First-principles data

## a free-standing (001) film of 6 cation layers cut from polar orthorhombic (Pca21) Hf0.5Zr0.5O2, polar axis c, Hf and Zr in alternate planes, with 2 NH3 taken up on each face per 26 Å² cell, faces named by its polarization as cut
HSE06 on r2SCAN+rVV10 geometries results
remark: not checked against measurements; the lowest empty level may be a vacuum state; the film left that phase as it relaxed, and what it became depends on the search; sensitive to the arrangement of H; the k-mesh can miss a band edge
EA of the negatively polarized surface: 0.59 eV
calculated band-gap energy (counting any surface states): 4.4 eV